ordered Rb0.5K0.5MgSb (#99); r²SCAN+rVV10 shifted to the HSE06 gap; calculated offset of the absorption onset above the band gap 0.29 eV; energy at which direct absorption first reaches 10 per micrometre 2.81 eV; α_dir(589 nm) 1.5 per μm; ideal solar cell efficiency η (thickness L = 0.5 μm, direct absorption) 18.0 %
Bi2Se2S (#160); r²SCAN+rVV10 shifted to the HSE06 gap; calculated offset of the absorption onset above the band gap 0.32 eV; energy at which direct absorption first reaches 10 per micrometre 2.09 eV; α_dir(589 nm) 11 per μm; ideal solar cell efficiency η (thickness L = 0.5 μm, direct absorption) 24.7 %
Pb4AlSb3O13 (#160); r²SCAN shifted to the HSE06 gap; calculated offset of the absorption onset above the band gap 0.87 eV; energy at which direct absorption first reaches 10 per micrometre 3.89 eV; α_dir(589 nm) 0.00 per μm; ideal solar cell efficiency η (thickness L = 0.5 μm, direct absorption) 2.5 %
MgTi8O16 (P1); r²SCAN+U shifted to the HSE06 gap; calculated offset of the absorption onset above the band gap 0.30 eV; energy at which direct absorption first reaches 10 per micrometre 1.60 eV; α_dir(589 nm) 18 per μm; ideal solar cell efficiency η (thickness L = 0.5 μm, direct absorption) 21.8 %
Ag2Zn2TeO6 (#12); r²SCAN shifted to the HSE06 gap; calculated offset of the absorption onset above the band gap 1.29 eV; energy at which direct absorption first reaches 10 per micrometre 4.72 eV; α_dir(589 nm) 0.00 per μm; ideal solar cell efficiency η (thickness L = 0.5 μm, direct absorption) 1.9 %
Cs2TaBr5Cl (#107); r²SCAN+rVV10 shifted to the HSE06 gap; calculated offset of the absorption onset above the band gap 0.25 eV; energy at which direct absorption first reaches 10 per micrometre 2.67 eV; α_dir(589 nm) 0.14 per μm; ideal solar cell efficiency η (thickness L = 0.5 μm, direct absorption) 5.2 %
RbKRuO4 (#11); r²SCAN shifted to the HSE06 gap; calculated offset of the absorption onset above the band gap 0.06 eV; energy at which direct absorption first reaches 10 per micrometre 3.71 eV; α_dir(589 nm) 0.00 per μm; ideal solar cell efficiency η (thickness L = 0.5 μm, direct absorption) 4.9 %
RbAuGeS3 (#12); r²SCAN+rVV10 shifted to the HSE06 gap; calculated offset of the absorption onset above the band gap 0.38 eV; energy at which direct absorption first reaches 10 per micrometre 3.64 eV; α_dir(589 nm) 0.00 per μm; ideal solar cell efficiency η (thickness L = 0.5 μm, direct absorption) 5.4 %